Q: What does DFT-PBE give for Cs2PbSnCl6 (space group P4/mmm) (+0.75% shear strain between [110] and [001])?
A: The effective mass of electrons is 0.25 m0.

Task: estimate the PET-OMat-S (machine-learned potential) result for TiTaCo3Al3 (space group P-4m2).
Answer: lowest optical-branch frequency at the BZ center (negative for an imaginary mode) 103.6 cm-1

Q: What does mBJ give for HgZn3S3Se (space group P3m1) (+3% uniaxial strain along [1-100])?
A: The hole effective mass (harmonic mean over directions) is 0.648 m0.

Q: What does DFT-PBE give for AuCuSnSb (space group P3m1)?
A: The volume is 21.8 Å³ per atom.

Q: What does DFT-PBEsol give for a free-standing 2D crystal of In5GaTe2Se4 (remark: doubtful)?
A: The electron affinity (EA) is 4.44 eV.

Q: What does DFT-r2SCAN give for SnSi4C5 (space group I-4m2) (+3.38% shear strain between [110] and [001])?
A: The calculated energy band gap is 1.35 eV.

Task: estimate the DFT-PBE result for a free-standing 2D crystal of Hf2SSe2Te (-1.6% biaxial strain in its plane).
Answer: D(E) averaged from about 0.2 eV below to about 0.2 eV above E_F 0.148 states/eV per atom

Task: estimate the GFN1-xTB (tight binding) result for SiGe (space group R3).
Answer: shear modulus (VRH average) 40.71 GPa, Hill Young's modulus E_H 100.8 GPa, elastic stiffness constant C11 127.1 GPa, elastic stiffness constant C12 39.27 GPa, elastic stiffness constant C13 38.04 GPa and elastic stiffness constant C33 96.38 GPa